Simulation summary

Task: estimate the r2SCAN+rVV10 result for the reaction Y-O + H2O → Y-OH + H-O of one molecule with one Y-O bond in vitreous Y2O3 (at one 2.32 Å bond picked for a low transition state, with the attacked Y bonded to 6 O, and the leaving O to 3 Y at angles of 96° and 131° to the bond) (remark: this method missed its lab check on reaction energies; a learned potential made the glass; other bonds change too; the search is unsure in glasses with a metal; the molecule falls apart with no barrier).
Answer: ΔrG at 25 °C and gas partial pressures of 1 bar each -0.82 eV, ΔrG at 400 °C and gas partial pressures of 1 bar each -0.17 eV and ΔrG at 900 °C and gas partial pressures of 1 bar each 0.66 eV

Task: estimate the ωB97M-V//ωB97X-D3(BJ) result for the gas-phase dissociative ionization e⁻ + RuCp(CO)2 → Ru(CO)2 + Cp⁺ + 2 e⁻ (remark: not checked against measurements).
Answer: thermochemical onset at 0 K 12.48 eV

Q: What does r2SCAN ΔSCF on r2SCAN+rVV10 geometries give for a surface O atom (bonded to 2 Hf; 0.3 Å below the surface's top heavy atom; one of 8 alike) of pristine monoclinic HfO2(001) (remark: its lab check passed, but had no case like this; the surface is metastable, as it has a lower form)?
A: The binding energy Eb of the oxygen 1s level with respect to the vacuum level on a scale anchored to one measured peak is 535.15 eV, the EB(O 1s) − EB(substrate O 1s) is -0.90 eV, the ΔBE_initial(O 1s) vs. substrate peak is -0.88 eV and the ΔBE_final(O 1s) vs. substrate peak is -0.02 eV.

Task: estimate the HSE06 result for F_i in low-density a-InGaZnO4 (ρ = 4.75 g/cm³) (at a site where it rests at charge -1 as a fluoride ion, with F bonded to In at 2.09 Å, In at 2.26 Å, Fermi level at the conduction band minimum, against ½F2) (remark: a learned potential made the glass; not checked against measurements; one site in one model).
Answer: formation energy at charge -1 -3.59 eV

Task: estimate the PBE0-D3(BJ) result for gaseous In(OSiMe3)3.
Answer: electric dipole moment 0.01 D, HOMO level -7.84 eV, calculated frontier orbital energy gap 6.03 eV, ZPE correction to the electronic energy 904.8 kJ mol⁻¹, standard molar entropy S°_m(298 K) 783 J/(mol K) and harmonic IR peak position of the most intense band 923 cm^-1

Q: What does RPBE//rev-vdW-DF2 give for CH3CHCH* → CH2CHCH* + H* on the Si-terminated C54-TiSi2(111) surface (remark: not checked against measurements)?
A: The energy change of the surface reaction, each species adsorbed on its own is 0.32 eV.

Q: What does r2SCAN+rVV10 give for a surface O atom (bonded to H and Si, and to Mo of the adsorbate; donating an H bond to O; level with the adsorbate-free surface's top heavy atom) beside intact adsorbed MoO2Cl2 on (OH + H)/Si(100)-(2×1) (one pair per dimer, all OH on one side of the row) (coverage 0.85 per nm²) (remark: at best metastable, as a reacted form is lower)?
A: The bond distance R(O–H) is 0.98 Å, the bond distance R(O–Si) is 1.73 Å, the length of the O-Mo bond to the adsorbed species is 2.26 Å and the r(H···O) as hydrogen-bond donor is 2.17 Å.

Task: estimate the ωB97M-V/C-PCM//B3LYP-D4 result for the aqueous cleavage of the Si-N bond of Si(OH)2-NH in the ring Si(OH)2NH(SiH2NH)3 (a cluster model of silicon nitride) by F⁻ (3 further explicit waters, etchant at 1 mol/L, associative path) (remark: this method missed its lab check).
Answer: free energy of the third transition state (Si-N bond breaking with hydrogen transfer) with respect to the isolated reactants at 25 °C 67.8 kJ mol⁻¹ and Gibbs free energy of the product complex relative to the separated reactants at 25 °C 4.0 kJ mol⁻¹

Task: estimate the ωB97M-V//ωB97X-D3(BJ) result for gas-phase cleavage of the parent ion C2F3⁺ into the fragment ion C2F2⁺ and atomic F (parent molecule: trifluorovinyl radical) (remark: not checked against measurements; a ground state's spin is unsure).
Answer: reaction energy for dissociation at 0 K 4.17 eV

Q: What does transition-state theory on optB88-vdW//r2SCAN+rVV10 give for the reaction O-H* + hexyne → O-(hexyne·H)* (hexyne = 3-hexyne) on β-Si3N4(0001) surface with OH and NH densities of 6.0 and 6.0 nm⁻², respectively (1.50 nm² cell, gas at 10 Pa) (remark: r2SCAN+rVV10 missed its lab check on sticking probabilities; the slab has a lower form)?
A: The Arrhenius activation energy for reaction from the adsorbed state (250 °C) is 1.62 eV, the log10 of the rate constant from the adsorbed state in s⁻¹ at 250 °C is -3.0, the log10 of the reverse rate constant in s⁻¹ at 250 °C is -8.9 and the decadic logarithm of the reaction probability per incident molecule at 250 °C is -13.7.

Q: What does r2SCAN-D4//ωB97X-D3(BJ) give for the gas-phase dissociative electron attachment e⁻ + AlMeCl2 → AlMeCl⁻ + Cl (remark: not checked against measurements)?
A: The thermochemical onset at 0 K is 3.71 eV.

Q: What does r2SCAN + harmonic transition-state theory give for regular network Ga-O bond near the interface of a-InGa3Zn2O8 with an a-Al2O3 overlayer (1.3 Å into the amorphous Al2O3 from interface 1, total charge 0, reaction: among the atoms of Ga-O + H2, a step that breaks H-H and forms O-H and Al-H) (remark: one path at one site in one model; a more direct path may be much lower; a higher saddle may be missing; only H's modes are counted; no tunnelling; not checked against measurements)?
A: The kH/kD for the forward reaction at 125 °C is 1.3, the kH/kD for the forward reaction at 400 °C is 1.4, the hydrogen/deuterium rate ratio of the back reaction at 125 °C is 1.4 and the hydrogen/deuterium rate ratio of the back reaction at 400 °C is 1.3.

Task: estimate the optB88-vdW//rev-vdW-DF2 result for CH2OH* dissociation to CH2* and OH* on the mixed Ni/Si termination of NiSi(010) (b < a < c setting) (remark: not checked against measurements).
Answer: energy change of the surface reaction, each species adsorbed on its own -1.37 eV

Task: estimate the ωB97M-V//ωB97X-D3(BJ) result for the gas-phase dissociation NC4H8⁻ → C4H7N (SMILES C1=NCCC1) + H⁻ (parent molecule: the neutral radical of the pyrrolidino ligand) (remark: not checked against measurements).
Answer: reaction energy for dissociation at 0 K 1.01 eV

Q: What does PBEsol ΔSCF on r2SCAN geometries give for a pair made of an O monovacancy and an Al dopant on a Si site in sinoite (Si2N2O) (charge -1, atom: N with 2 Si at 1.69 Å and 1 Al at 1.85 Å, 1.9 Å from the defect) (remark: such values missed their lab check)?
A: The N 1s XPS chemical shift relative to the defect-free host is -1.51 eV.

Q: What does r2SCAN give for a pair made of a N dopant on an O site and a F dopant on an O site in theta-Al2O3 (in its lowest form at each charge) (remark: not checked against measurements)?
A: The relaxation volume in charge state +1 with the Fermi level at the valence band maximum is 4.0 Å^3 and the ΔV_rel (q = +1, EF = EC) is 11.1 Å^3.

Q: What does r2SCAN+rVV10 give for the reaction H* + H* → H2(g) (recombinative desorption) at neighbouring atoms of two dimers in one row (Ge-H and Ge-H) on otherwise clean Ge(001)-2×1 having one C atom as dimer partner of the first atom (2.56 nm² cell) (remark: not checked against measurements; a structure isn't fully relaxed; its electronic state is in doubt)?
A: The surface reaction energy excluding product desorption is 1.24 eV.

Q: What does RPBE give for pseudomorphic Fe on clean TaC(100) (remark: the same calculation in r2SCAN+rVV10 missed its lab check on wetting)?
A: The layer 1 addition energy per atom, relative to the equilibrium bulk metal (negative: wets) is 0.96 eV, the ΔE per atom for adding monolayer 2 from unstrained bulk metal is -0.49 eV, the ΔE per atom for adding monolayer 3 from unstrained bulk metal is 0.18 eV, the formation energy of the first monolayer per unit area, from the bulk metal and the bare substrate is 1.55 J/m² and the −E_ads per atom for the first monolayer, relative to free atoms (positive = bound) is 3.31 eV.

Q: What does r2SCAN-D4//PBE0-D3(BJ) give for the gas-phase reaction Ti(NEtMe)4 + HF → TiF(NEtMe)3 + HNEtMe (remark: not checked against measurements)?
A: The reaction enthalpy ΔHr at T = 298 K is -123.2 kJ mol⁻¹.

Task: estimate the HSE06-D3(BJ)//r2SCAN+rVV10 result for the reaction C3H9OSi* + H* → C3H10OSi at a full inhibitor layer of hexamethyldisilazane (bound by SiMe3(NHSiMe3) + H* → SiC3H9* + SiC3H11N; 2.8 per nm²) on amorphous SiO2 with 4.1 OH per nm² (1.45 nm² cell) (remark: r2SCAN+rVV10 missed its lab check on layers' densities and losses; one patch of a glass that a learned potential made; the slab has a lower form).
Answer: ΔEr (products adsorbed on the surface) 1.56 eV, energy change of reaction, with the gaseous product released from the surface 2.31 eV and energy required to desorb the gaseous product 0.74 eV

Q: What does scalar-relativistic CCSD(T) give for a pair of neutral Sr and In atoms in vacuum (lowest electronic state found, relative to the separate atoms) (remark: not checked against measurements)?
A: The energy relative to the separated atoms at R = 2.6 Å is 0.870 eV and the energy relative to the separated atoms at R = 2.8 Å is 0.335 eV.

Q: What does RPBE//r2SCAN+rVV10 give for the reaction SiH3(NSi2H6) → SiH3* + NSi2H6* on pristine W(110) (1.13 nm² cell) (remark: r2SCAN+rVV10 missed its lab check on barriers)?
A: The surface reaction barrier starting from the adsorbed state is 0.54 eV and the transition-state level, with the zero of energy at the separated reactants is -3.91 eV.

Task: estimate the HSE06-D3(BJ) on r2SCAN+rVV10 geometries result for a bilayer of MoSSe (S-Mo-Se from the bottom) on MoSe2 in AbA AbA stacking (sites lettered from the bottom, anions in capitals, strained to a common lattice) (remark: not checked against measurements; sensitive to the layer spacing, which this method didn't relax).
Answer: energy measured from that of the AbA BcB registry 137.12 meV per unit cell

Task: estimate the PBE0-D3(BJ)//ωB97X-D3(BJ) result for gaseous GeCl4(NHMe2) (name: tetrachloro(dimethylamine)germanium) (remark: not checked against measurements).
Answer: IP_vert 10.15 eV, adiabatic ionization potential (cation consists of loosely bound fragments) 7.97 eV, EA_vert 0.71 eV, adiabatic electron affinity (EA_a) 1.97 eV and anion vertical detachment energy 3.06 eV

Q: What does rev-vdW-DF2//r2SCAN+rVV10 give for the reaction Te (adatom) + Si (top layer) → Te (top layer) + Si (adatom) (an adatom's exchange into the top layer) on bare Si(001)-(2×1) surface, biaxial strain +3.0% (2.51 nm² cell) (remark: not checked against measurements; a bare dimer is flat rather than buckled in some state; on this stretched face a flat dimer may be lower)?
A: The E_rxn is 0.49 eV and the ΔE_rxn, product at the best site found is 0.46 eV.

Q: What does PBE0-D3(BJ)//ωB97X-D3(BJ) give for the gas-phase dissociative ionization e⁻ + ZrCpF3 → ZrF3⁺ + Cp + 2 e⁻ (remark: not checked against measurements)?
A: The thermochemical onset at 0 K is 12.01 eV.

Q: What does PBEsol give for Ta in No. 229 (in compression along [100], other stresses relaxed)?
A: The σ_true (compression positive) at compressive strain ε = 12% is 18.1 GPa, the σ_true (compression positive) at compressive strain ε = 14% is 24.4 GPa, the σ_true (compression positive) at compressive strain ε = 16% is 30.7 GPa, the σ_true (compression positive) at compressive strain ε = 16.8% is 32.2 GPa, the σ_true (compression positive) at compressive strain ε = 17.5% is 32.5 GPa and the σ_true (compression positive) at compressive strain ε = 18% is 31.9 GPa.

Task: estimate the CCSD(T)//ωB97X-D3(BJ) result for the gas-phase dissociation PH2(SMe) → PH2 + SMe (remark: not checked against measurements).
Answer: dissociation energy at 0 K 2.68 eV

Task: estimate the rev-vdW-DF2 result for CH3NCHC(CH2)OH* -> CH3NCHC(CH2)O* + H* on δ-Ni2Si(100) with Ni termination, in the b < a < c setting.
Answer: d(O–H) at the transition state for the bond being cleaved 1.50 Å, abs(ν_imag) at the TS, rigid slab 787 cm^-1, Bader charge on the adsorbate in the transition state (net) -0.59 e and ZPE correction to the forward barrier -0.20 eV

Q: What does r2SCAN give for an additional O atom in a-Ta4N (mean over cells) (remark: not checked against measurements; a learned potential made the glass)?
A: The zero-point correction to the activation energy of permeation (from triplet O2 gas) is 0.01 eV.

Q: What does RPBE on rescaled r2SCAN geometries give for a freestanding 1.72 nm thick membrane with (110) surface orientation, made of PtAl in No. 198 (30 atomic layers, both faces Al-terminated and cut 0.65 Å above the next Al/Pt layer, 300 K, current along [001]) (remark: not checked against measurements)?
A: The ballistic electrical conductance per unit width with a rigid -0.2 eV shift of the Fermi level is 7.03 G₀/nm, the ballistic electrical conductance per unit width with a rigid -0.1 eV shift of the Fermi level is 7.17 G₀/nm, the ballistic electrical conductance per unit width with a rigid +0.1 eV shift of the Fermi level is 7.22 G₀/nm and the ballistic electrical conductance per unit width with a rigid +0.2 eV shift of the Fermi level is 6.12 G₀/nm.

Task: estimate the r2SCAN ΔSCF on r2SCAN+rVV10 geometries result for a surface Co atom (bonded to H and 7 Si, and to B of the adsorbate; 0.4 Å below the adsorbate-free surface's top heavy atom) beside reacted B2H6 (split into B2H5 (on Co and Si) and H (on Co)) on bare CoSi2(111), ending in a Si-Co-Si trilayer (coverage 0.91 per nm²) (remark: its lab check passed, but had no case like this; its calibration, in a metal, may not carry over; other products may be lower).
Answer: Co 2p3/2 core-level binding energy (CLBE, Fermi-level reference, aligned to one measured peak) 778.56 eV